DFT results

compound  symmetry  functional  result
orthorhombic Na$_2$VCl$_4$  No. 65  r2SCAN+U  lead of parallel spins with both orders on one structure -0.2 meV per magnetic atom; change of the lead of parallel spins for each 1% more volume 0.01 meV per magnetic atom; size of the moments with parallel spins over that in the opposed order 1.00; excess volume of parallel spins over the opposed order 0.01 %
orthorhombic VO$_2$  No. 29  r2SCAN+U  lead of parallel spins with both orders on one structure 20.9 meV per magnetic atom; change of the lead of parallel spins for each 1% more volume -0.38 meV per magnetic atom; excess volume of parallel spins over the opposed order -0.09 %; size of the moments with parallel spins over that in the opposed order 1.06
rhombohedral Zr$_2$Fe$_3$Co  No. 166  DFT (r2SCAN)  lead of parallel spins with both orders on one structure 73.7 meV per magnetic atom; change of the lead of parallel spins for each 1% more volume 3.10 meV per magnetic atom; excess volume of parallel spins over the opposed order 2.40 %; size of the moments with parallel spins over that in the opposed order 1.19
cubic ScMnCo$_2$  No. 225  DFT (r2SCAN)  lead of parallel spins with both orders on one structure 90.1 meV per magnetic atom; change of the lead of parallel spins for each 1% more volume -5.50 meV per magnetic atom; size of the moments with parallel spins over that in the opposed order 0.96